| Compound | Symmetry | System | Theory | Remark | Result |
|---|---|---|---|---|---|
| Al(CH3) adlayer on Al-terminated D0₂₃ ZrAl3(110) | - | supercell area of 1.47 nm² | rev-vdW-DF2 | - | WF at 8.2 per nm² 4.52 eV; average net Bader charge on each adsorbate at 8.2 nm^-2 0.04 e; WF at 9.5 per nm² 4.30 eV; WF at 10.2 per nm² 4.40 eV; WF at 10.9 per nm² 4.10 eV |
| Si2N2O (disilicon dinitride oxide) | Cmc2_1, no. 36 | antisite N on the O sublattice adjacent to substitutional C on the N site (N_O–C_N), ground-state configuration in each charge state | DD-r²SCAN | not checked against measurements | P_min (q = 0), lowest principal value of the elastic dipole tensor P_ij (P > 0 for expansion) -16.7 eV; intermediate eigenvalue of the elastic dipole tensor in charge state 0 (positive for lattice expansion) 2.1 eV; highest principal component of the elastic dipole tensor, P_max (charge state 0, positive for expansion of the host) 11.4 eV |
| bromellite (beryllium oxide) | - | B interstitial (B_i), defects of charge +3, no scattering by free electrons or holes, mean over crystal directions | PBEsol (partly with r²SCAN force constants) + T-matrix and Boltzmann transport | the same calculation in r2SCAN missed its lab check on dopants that give free carriers; the defect's scattering is probably a little low | critical defect density n_c for a 10% loss of lattice thermal conductivity (LTC) at room temperature 5.3e+18 cm^-3; critical defect density n_c for a 50% loss of lattice thermal conductivity (LTC) at room temperature 6.5e+19 cm^-3 |
| wurtzite gallium nitride | - | substitutional W on the Ga site (W_Ga), charge +2, spin 1/2, about Cs symmetry, nucleus: N with 1 W at 1.93 Å and 3 Ga at 2.01 to 2.03 Å, 1.93 Å from the atom with the most spin | HSE06 | - | PAW-sphere p spin population of the atom 0.008 electrons |
| densified non-crystalline SiO2 | - | reaction Si-O + H2 → Si-H + H-O of one molecule with one Si-O bond, at the transition state, at one 1.65 Å Si–O bond picked for a low product, with the attacked Si bonded to 4 O, and the leaving O to 2 Si at 124° to the bond | r²SCAN+rVV10 | the glass is a bond-switching model | Bader charge on the attacked Si atom 3.20 e; QTAIM charge of the leaving O atom -1.53 e; net atomic charge of the molecule's attacking H from Bader analysis -0.52 e; Bader charge on the transferred H atom 0.46 e |
| Ba,Nb co-doped antipolar orthorhombic Pbca Hf0.5Zr0.5O2 with 6.25% Ba and 12.5% Nb on the cation sites | - | σ = 0, single SQS configuration, Hf13Zr13Nb4Ba2O64 | r²SCAN+rVV10 | - | average effective coordination number of Ba 7.0; mean interatomic distance from Ba to its bonded neighbors 2.514 Å; average effective coordination number of O 3.2; mean interatomic distance from O to its bonded neighbors 2.126 Å |
| P-site-doped BP (F-43m) with 6.7×10²⁰ C atoms per cm³ (1.56% of that sublattice) | - | neutral dopants on a regular lattice, r2SCAN cell of the dopant-free crystal, SOC off | TASK on r²SCAN geometries | not checked against measurements | Fermi level position below the valence band maximum of the undoped host at the same hole concentration with a jellium background 0.260 eV |
| hydroxyl-terminated monoclinic HfO2 (-111) (terminal OH: 2.3 nm⁻², bridging OH: 2.3 nm⁻², H2O: 2.3 nm⁻²) | - | surface O atom (bonded to H and Hf; accepting an H bond from N, donating an H bond to O; level with the adsorbate-free surface's top heavy atom) beside reacted Zr(NMe2)4 (turned into C8H26N4Zr (with H2 from the slab, on O)), adsorbed at an areal density of 0.76/nm² | PBEsol ΔSCF on r²SCAN+rVV10 geometries | its lab check passed, but had no case like this; other products may be lower | O 1s binding energy (referenced to the vacuum level of the adsorbate-free surface, calibrated to one measured line) 535.13 eV; E_B(O 1s) − E_B(substrate O 1s) 0.24 eV |